Simulation summary

triclinic Au2PbCl4 in No. 2 was studied in HSE06, where its magnetization M equals 0.00 μ_B/atom.
zircon-type LuAsO4 was studied in r²SCAN, where its ρ equals 6.91 g/cm³, its E_hull (compound itself excluded from the hull) equals -207 meV per atom and its cohesive energy E_c equals 5.67 eV per atom.
Within r²SCAN+D4, monoclinic Si5H6Cl8 in No. 8 is found to have a magnetization M of 0.00 μ_B/atom.
monoclinic SnHfCa2O6 in No. 11 was studied in PBE, where its enthalpy of formation equals -2.79 eV per atom.
rhombohedral Ni4As5Se3 in No. 146 was studied in r²SCAN, where its bulk modulus B_0 equals 113 GPa.
Within PBE, rhombohedral Ni3Ca in No. 166 is found to have a max. atomic moment of 0.40 μ_B, a volume magnetization μ_0M of 0.17 T, a magnitude of the spin polarisation of the Fermi-level density of states of 44 % and an E(lowest non-FM order) − E(FM) of 8 meV per magnetic atom.
Within PBEsol+DMFT at 600 K with a fixed double counting, paramagnetic, orthorhombic VO2 in No. 60 (double counting: fixed, kelvin: 600) is found to have a DMFT gap in the paramagnetic phase of 0.0 eV, a DMFT mass renormalization of 2.0, a DMFT electronic specific heat coefficient per formula unit of 15.6 mJ/(mol K²), a maximum persistent local magnetic moment along one axis in the paramagnetic state (DMFT) of 0.6 μ_B and a largest equal-time local moment along one axis in DMFT of 1.62 μ_B. In the lab, VO2 (monoclinic) shows a band gap of 0.6 eV (semiconducting phase, approximate value).
Co2GeO4 in Imma was studied in r²SCAN+U, where its volume per atom equals 10.1 Å³ per atom.
orthorhombic Nb3BaO6 in No. 71 was studied in a learned potential, which relaxed it where DFT didn't, where its volume of the structure optimised with an ML potential alone equals 12.93 Å³ per atom, its E_form (relaxed and evaluated with an ML potential) equals -2.761 eV per atom and its distance to the convex hull for the structure optimised solely with a machine-learnt potential equals 134 meV per atom.
Mn4CoNiGe4 in Pmn21 was studied in r²SCAN, where its magnetization M equals 1.48 μ_B/atom.
Cu3VSe4 in P-43m was studied in r²SCAN, where its magnetization M equals 0.00 μ_B/atom.
AlB2-type WB2 was studied in PBE, where its enthalpy of formation equals -0.08 eV per atom.